Calculated properties

crystal & symmetry & theory & remark & result \\
\hline
ZnCrPuO₆ (zinc chromium plutonium oxide) & P-31c & HSE & - & calculated smallest valence-to-conduction band separation at the same k-point 1.75 eV \\
Ca-Mg-Pd-Ga compound Ca₂MgPd₂Ga₅ & P4/mbm & r²SCAN & - & unscreened plasma frequency 4.30 eV; Fermi-surface rms average of vF 6.06 ×10⁵ m/s; ρ0 × λ 17.9 ×10⁻¹⁶ Ω m²; lowest free-carrier plasma energy 3.90 eV; maximum Drude plasma frequency 5.00 eV; ρλ along the most favorable axis 13.0 ×10⁻¹⁶ Ω m² \\
MgSc₆Se₈ (magnesium scandium selenide) & Fm-3m & r²SCAN & metallic, and in good metals electrons carry most of the heat & Pugh's ratio B/G 1.55; longitudinal acoustic velocity 5.50 km s⁻¹; transverse sound velocity 3.24 km s⁻¹; mean sound velocity vm 3.59 km s⁻¹; ΘD 385 K; minimum lattice thermal conductivity 0.86 W/(m·K) \\
MnSmSbO & P4/nmm & r2SCAN shifted to the HSE06 gap & 4f levels left out & calculated absorption onset relative to the band gap 0.44 eV; lowest photon energy with direct absorption coefficient α_dir ≥ 10 μm⁻¹ 2.27 eV; α_direct at λ = 589 nm 6.1 per μm; ideal solar cell efficiency for a 0.5 μm thick absorber with direct absorption only 19.9 % \\
Fe-Ru-Rh-Ga compound FeRuRhGa & F-43m & r²SCAN & - & imaginary part of the interband dielectric function at 0.5 eV 23; imaginary part of the interband dielectric function at 0.75 eV 16; imaginary part of the interband dielectric function at 1 eV 13; imaginary part of the interband dielectric function at 1.25 eV 13; imaginary part of the interband dielectric function at 1.5 eV 23; imaginary part of the interband dielectric function at 2 eV 32 \\
Ta-Be compound Ta₂Be & I4/mcm & r²SCAN & - & Ta-5d N(EF) per eV per Ta atom 0.65 \\
Nb₂TeO₈ & C2/m & r²SCAN & - & electron effective mass me* at 2° to [101] 0.50 m_0; electron mass parallel to the b-axis 0.78 m_0; electron effective mass me* at 23° to [10−1] 1.6 m_0 \\
CaO2 & C2/c & r²SCAN & - & energy separation between the two highest valence bands 0.51 eV \\
MnSn₅Cl₁₂ (manganese tin chloride) & C2/m & r2SCAN+U+rVV10 & - & width of the fully spin-polarized energy window below the VBM 0.03 eV; opposite-spin conduction band edge above the CBM 0.01 eV \\
In-Ga compound In₅Ga₇ & P1 & r²SCAN & - & elastic tensor component C11 83.2 GPa; elastic tensor component C12 38.0 GPa; elastic tensor component C13 30.7 GPa; elastic tensor component C22 58.5 GPa; elastic tensor component C23 36.4 GPa; elastic tensor component C33 66.7 GPa \\
Rb₂LiUSe₄ (rubidium lithium uranium selenide) & P2/m & r2SCAN+rVV10 & - & maximum sphere-projected spin moment 1.33 μ_B \\
YScIr4 & F-43m & r²SCAN & - & shear modulus of elasticity 90.5 GPa; Young modulus 239 GPa; lateral contraction ratio ν 0.32; calculated density 14.5 g cm⁻³; B 224 GPa; elastic anisotropy (universal index) 0.37 \\
ThOI & R-3m & r2SCAN+rVV10 & - & Th 6d orbital occupancy per atom 1.8; DOS-weighted average of E − E_VBM over occupied Th 6d states -4.47 eV; Th 5f orbital occupancy per atom 0.7; DOS-weighted average of E − E_VBM over occupied Th 5f states -3.05 eV; O 2p orbital occupancy per atom 4.6; DOS-weighted average of E − E_VBM over occupied O 2p states -6.14 eV \\
Ba-Au-In-Ga compound BaAu₄In₂Ga & R-3m & r²SCAN & - & shear modulus of elasticity 10.0 GPa; Young modulus 28.5 GPa; lateral contraction ratio ν 0.42; calculated density 10.9 g cm⁻³; B 59.8 GPa; elastic anisotropy (universal index) 1.9 \\
RbBaMnO₄ (rubidium barium manganese oxide) & Pnma & r2SCAN+U & - & K0 54 GPa \\
C₂₂H₂₈N₂NiO₁₀ & P-1 & r2SCAN+rVV10 shifted to the HSE06 gap & - & refractive index n (λ → ∞) 1.74; electronic part of the relative permittivity (εel) 3.03; n at 589 nm 1.79; Δn(λ → ∞) 0.444; birefringence Δn at 589 nm 0.504; constringence 21 \\